Calculated properties

Formula & Space group & System & Method & Remark & Result \\
\hline
bare amorphous InGaZnO4 & - & surface Ga atom (bonded to 3 O, and to N of the adsorbate; 1.1 Å below the adsorbate-free surface's top heavy atom) beside reacted SiH3(NiPr2) (split into C6H16NSi (on Ga and O) and H (on Zn)), coverage 0.86 per nm² & r²SCAN+rVV10 & one small patch, and a learned potential made the glass; other products may be lower & smallest bonded Ga–O distance 1.79 Å; longest Ga–O bond length 1.89 Å; Ga–N bond length to the adsorbate 2.03 Å \\
AlN(10-10), bare before modification, with each of 1.1 N per nm² replaced by 3 F & - & reaction N(surface) + 3 HF(g) → 3 F(surface) + NH3(g), in-plane supercell area: 0.93 nm2 & rev-vdW-DF2//r²SCAN+rVV10 & not checked against measurements & mean differential reaction energy over the range from zero to this coverage -6.53 eV \\
zinc-blende-type AlN alloyed with Ca and Ti at cation fractions of 25% and 25%, respectively & - & zero stress, one Al$_{24}$Ca$_{12}$Ti$_{12}$N$_{48}$ special quasirandom structure (SQS) & r²SCAN+rVV10 & not checked against measurements & ΔE relative to wurtzite 154.6 meV per formula unit \\
the gas-phase dissociation Si2F6 → SiF3SiF2 + F & - & parent molecule: hexafluorodisilane & B2GP-PLYP-D3(BJ)//ωB97X-D3(BJ) & not checked against measurements & ΔE$_{diss}$(0 K) 6.78 eV \\
a free-standing (011) film of 8 cation layers cut from antipolar orthorhombic (Pbca) ZrO2 & - & indexed on a 10.1 × 5.3 × 5.1 Å cell, with 3 H2O taken up on each face per 74 Å² cell & r²SCAN+rVV10 & not checked against measurements & E$_{rel}$ w.r.t. monoclinic P21/c bulk and H$_2$O(g) at 0 K 212.7 meV per cation; parent-crystal ΔE vs. bulk monoclinic (P21/c) 21.0 meV per cation \\
gas-phase dissociative ionization e⁻ + In(OMe)3 → In(OMe)2⁺ + OCH3 + 2 e⁻ & - & - & ωB97M-V//ωB97X-D3(BJ) & not checked against measurements & E$_{th}$ (thermochemical, 0 K) 10.22 eV \\
ligand-exchange equilibrium [Pd(H$_2$O)$_4$]²⁺ + C$_2$H$_8$N$_2$ ⇌ [Pd(C$_2$H$_8$N$_2$)(H$_2$O)$_2$]²⁺ + 2 H$_2$O in water & - & ligand, in any protonation state: ethylenediamine & DLPNO-CCSD(T)/CBS//B3LYP-D4 plus ωB97M-V/SMD solvation with no outer waters & the same calculation in ωB97M-V/SMD missed its lab check; the method's mean absolute error on like measurements is 9.5 log units & base-10 logarithm of the binding constant K at 25 °C 34.7 \\
4H-SiC:P (P63mc, [P] = 3.0×10²¹ cm⁻³, 6.25% of C sites) & - & dopants: neutral and periodic, site: hexagonal, neighbors: 4 Si, lattice: undoped r2SCAN, site symmetry: 3m, SOC: off & TASK on r²SCAN geometries & not checked against measurements; another form is close in energy, and other methods may prefer it; its carriers are neither clearly free nor bound; the conduction band edge is ill-defined & E(lowest split CBM level, doped) − E$_{CBM}$(undoped) -1.538 eV; CB-edge spectral weight in the lowest split level 17 %; ΔE$_C$ on doping, 2nd-lowest sublevel of the split edge -0.119 eV; Bloch spectral weight of the next-to-lowest level of the split CB edge 13 %; doping-induced shift of the third-lowest CBM sublevel -0.040 eV; spectral weight of the third-lowest level into which the conduction band edge splits 55 % \\
wurtzite GaN & P63mc & Mg on Ga's site next to a vacancy of N, charge 0, atom: N with 3 Ga at 1.91 to 1.93 Å and 1 Mg at 2.00 Å, 2.0 Å from the defect & r²SCAN ΔSCF & such values missed their lab check & N 1s core-level shift relative to the perfect crystal -0.60 eV; initial-state N 1s binding-energy shift with respect to the pristine crystal -0.69 eV; final-state term of the N 1s CLS (referenced to the defect-free bulk) 0.09 eV \\
amorphous SiO2 with 4.1 Si-CH3 per nm² & - & recoil ejection of Si(CH3)2 from the surface, kick along the outward normal to the group Si(CH3)2 as a whole, which has 2 Si-O bonds to the surface and whose Si lies 2.64 Å below the highest atom, 1.45 nm² cell at 0 K & r²SCAN & not checked against measurements; a learned potential made the glass & energy cost of removing a neutral Si(CH$_3$)$_2$ group with both fragment and surface held rigid 11.09 eV \\
H adatom on Ir(211) precovered with 3.7 N atoms per nm² & - & periodic surface cell of 1.09 square nanometres & rev-vdW-DF2 & this method missed its lab check on clean surfaces & energy of formation from H$_2$(g) -0.42 eV; adsorption energy difference from the bare surface (positive if weaker) 0.35 eV \\
HfZrO4 & P21 & interstitial F, an ordered alloy & DD-RSH-CAM & the guest may have taken a host atom's site & nearest-neighbor F-Zr distance (charge state +3) 2.20 Å; nearest-neighbor F-Zr distance (charge state +2) 2.20 Å; nearest-neighbor F-Zr distance (charge state +1) 2.17 Å \\
lanthanum- and fluorine-doped tetragonal ZrO$_2$ (space group P42/nmc) with La on 3.12% of the cation sites and F on 1.56% of the anion sites & - & zero stress, one Zr$_{31}$LaO$_{63}$F special quasirandom structure (SQS) & r²SCAN & the same calculation in r2SCAN+rVV10 missed its lab check & one third of the trace of the static dielectric tensor at fixed strain 58.8; smallest principal static relative permittivity, strain-clamped 18.8; middle eigenvalue of the static dielectric tensor at fixed strain 76.1; highest principal component of the static clamped-strain permittivity 81.6 \\
gaseous AsH2(SMe) & - & name: (methanethiolato)arsine & r²SCAN-D4//ωB97X-D3(BJ) & not checked against measurements & VIE 8.88 eV; IP_ad 8.40 eV; electron affinity (adiabatic) 0.23 eV; negative-ion vertical detachment energy 1.23 eV \\
hexagonal La2O3 & P-3m1 & Mo on La's site & r²SCAN with HSE06 band edges & less sure for a partly filled d or f shell; r2SCAN misplaces the host's 4f levels; a charge may not be stable; the host's gap may be too narrow & (-2/-3) defect level above the top of the valence band 5.14 eV; (-2/-3) defect level below the bottom of the conduction band 0.14 eV \\
monoclinic HfO$_2$ & P2$_1$/c, #14 & Br-on-O substitution ($\mathrm{Br_{O}}$), at the O site with 3 Hf neighbors (average distance 2.08 Å), spin moment 1 μB in the +2 charge state and 0 μB in the +1 charge state & HISS + one-dimensional multiphonon theory with HSE06 coupling & it has rearranged away from the named sites; one charge is never the lowest (negative U); the host also self-traps holes; such values missed their lab check badly, and real capture can be far faster & direct multiphonon-emission cross section for valence-band hole capture at room temperature, q = +1 3e-17 cm² \\
Cu(111) slab, initially bare, with O surface coverage of 4.6 atoms per square nanometre & - & removal of one surface atom as Cu(g), in-plane supercell area: 0.66 nm2 & rev-vdW-DF2//r²SCAN+rVV10 & not checked against measurements; an upper bound & energy required for removal at the least strongly held site found, any ligands being taken from the surface 4.49 eV \\
(001)-oriented polar orthorhombic Hf$_{0.5}$Zr$_{0.5}$O$_2$ (space group Pca2_1) between short-circuited (110)-oriented molybdenum electrodes & - & 8 cation planes thick, ordered alloy, bcc Mo strained to fit the film, abrupt single-domain model, polarization counted from cubic fluorite, with Ti in place of all the outermost cations at its top interface, at the bottom electrode & TASK on r²SCAN+rVV10 geometries & the same calculation in r2SCAN+rVV10 missed its lab check; includes any change in the interface's bonding & n-type Schottky barrier for P away from the electrode relative to P toward it 0.29 eV \\
bixbyite Y$_2$O$_3$ & - & Zn-on-Y substitution ($\mathrm{Zn_{Y}}$), Wyckoff 24d, CN = 6 (O), d$_{avg}$ = 2.28 Å & r²SCAN with HSE06 band edges + a polaron self-interaction correction & this method missed its lab check on levels & zero-phonon line for electron capture in charge state 0 4.23 eV; lattice reorganization energy λ (e⁻ capture, initial q = 0) 1.06 eV; mean energy of the phonons coupled to electron capture by a center of charge 0 49 meV; lower bound to the Huang-Rhys S factor for electron capture at a centre in charge state 0 21.9; configuration-coordinate crossing-point barrier for electron capture by the 0 charge state 2.35 eV; emission linewidth at room temperature for electron capture by the 0 charge state 0.62 eV \\
atomistic model 2 of SiO$_2$ on the basal planes of 4H-SiC & - & Si atom (bonded to 4 O at 1.59 to 1.62 Å; 4.7 Å into the amorphous SiO2 from the interface at the Si face (0001) of 4H-SiC) in a stack & HSE06 ΔSCF & atoms' shifts narrowly missed their lab check; one small model of the interface; the frozen core made Si's shifts 12% too large in test molecules; includes this model's interface dipole & core-level shift (CLS) of Si 2p from its mean binding energy at interior sites of the 4H-SiC 2.39 eV \\
gas-phase dissociative electron attachment e⁻ + ZrCpF → ZrCp + F⁻ & - & - & ωB97M-V//ωB97X-D3(BJ) & not checked against measurements; a ground state's spin is unsure & E$_{th}$ (thermochemical, 0 K) 3.60 eV \\
OH⁺ + Os(OH)$_2$ + 2e⁻ fragmentation channel of gas-phase Os(OH)$_3$ under electron impact & - & - & B2GP-PLYP-D3(BJ)//ωB97X-D3(BJ) & not checked against measurements; includes a large, rough spin-orbit shift; a ground state's spin is unsure & E$_{th}$ (thermochemical, 0 K) 16.43 eV \\
gas-phase proton-transfer reaction MoF$_6$ + HCl → MoClF$_5$ + HF & - & - & ωB97X-D3(BJ) & - & entropy of the singlet transition state relative to the separated reactants at 298 K and 1 bar -135.4 J/(mol K); ΔZPVE from the separated reactants to the singlet TS 3.2 kJ mol⁻¹ \\
CoCp(CO)2 adsorbed on Si-terminated CoSi2(111) precovered with 16.1 Si per nm² & - & periodic surface cell of 1.49 square nanometres & rev-vdW-DF2 & this method missed its lab check on clean surfaces & energy of adsorption (negative = exothermic) -0.86 eV; adsorption energy difference from the bare surface (positive if weaker) 0.46 eV \\